Calculations on Pd replacing Ag (site 4 of 9) in Au$_{3}$Ag$_{9}$Sn$_{4}$ in P3m1 (11.1% Pd-doped) with r²SCAN yield an a of 3.075 Å, a c-axis length of 37.70 Å, an average distance from the dopant site to its 12 nearest neighbors of 2.925 Å and an atomic volume change ΔΩ/Ω$_{0}$ of -1.188 %.